Calculated properties

## Be1 Ge1 Te4 Tl2 (Fmm2, no. 42)
GGA-PBEsol results
volume: 28 Å³/atom

## Ru3 W1 (Imm2, no. 44), -3% uniaxial strain along [001]
r²SCAN results
cell parameter a: 2.779 Å
lattice constant b: 8.735 Å
unit-cell edge length c: 4.599 Å
mass density: 14.49 g cm⁻³
average nearest-neighbor distance: 2.669 Å
smallest first-neighbour distance of ruthenium: 2.667 Å

## VTe (Cmcm), -2% biaxial strain in the (001) plane
GGA-PBEsol results
cell parameter a: 4.107 Å
lattice constant b: 7.044 Å
unit-cell edge length c: 5.693 Å
mass density: 7.202 g cm⁻³
average nearest-neighbor distance: 2.754 Å
strain component in the direction normal to (001): 3.805 %

## Cr3 Ge2 Mo3 (R32, no. 155)
GGA-PBEsol results
cell parameter a: 6.706 Å
unit-cell edge length c: 8.185 Å
mass density: 9.207 g cm⁻³
average nearest-neighbor distance: 2.425 Å

## Al2 N4 Sn1 Zn1 (Pm, no. 6), Pm order with 46% unlike pairs
WC results
calculated E_g: 1.0 eV

## Cs6TaNbSe8 (P-43m)
r²SCAN results
mass density: 4.257 g cm⁻³
average nearest-neighbor distance: 2.844 Å
cell parameter a: 8.726 Å
average Se-site bond length (first coordination sphere): 2.411 Å

## YScSe (P4/nmm)
SG4 results
B_0: 80 GPa

## Ba1 O6 Sr1 Zr2 (I-42m, no. 121)
rigid-ion Morse (force field) results
volume: 15 Å³/atom